Task: estimate the r2SCAN-L result for RbKH2I4 [I422].
Answer: formation energy -0.96 eV per atom

Task: estimate the DFT-PBEsol result for Fe11Si [Cmmm].
Answer: bulk modulus 218 GPa

Task: estimate the DFT-PBEsol result for Fe9Se4S4 [I4/mmm] (remark: doubtful: the cell and its end members may not have kept one structure).
Answer: energy of mixing from Fe9Se8 and Fe9S8 in the Fm-3m structure 9.128 meV/atom

Task: estimate the DFT (LDA) result for a sheet of ordered WS1.5Te0.5 [C2/m] (4 ML).
Answer: ionization energy 4.49 eV